Experiment gives Ru (hcp, P63/mmc) a work function of 4.71 eV (298 K). PBE predicts that the (111) surface of Ru (Fm-3m) (13.2 Å film) has a vacuum work function of 5.0 eV. rev-vdW-DF2 predicts that WMo3O12 (Cm) has a softest optical mode frequency at q = 0 (negative if unstable) of 78.81 cm⁻¹. PET-OMAD-S (machine-learned potential) gives a (001)-oriented δ-TiN surface (12.7 Å thick film) a surface formation energy of 1.3 J/m^2. PBE gives a substitutional Bi impurity at the Sb site in aurostibite (AuSb2) (1 out of 16) a substitution energy of 0.1 eV. In experiments on MoO3 (Pnma), the ionisation energy is 9.5 eV. HSE06@PBE predicts that a sheet of orthorhombic MoO3 (2L) has a valence band maximum below the vacuum level of 9.6 eV. PBE gives the (100) surface of HfWO4 (P21) (5.0 Å film) a CBM depth below vacuum of 4.5 eV. As measured, HfO2 (P21/c) has a band gap of 5.7 eV (monoclinic). r2SCAN gives monoclinic HfO2 (P21/c) a calculated max. energy gap near EF of 4.592 eV and a calculated HOMO-LUMO gap of 4.592 eV. PBEsol gives Zn2CdSn3O6 (Cm) a ΔHf of -1.3 eV/atom.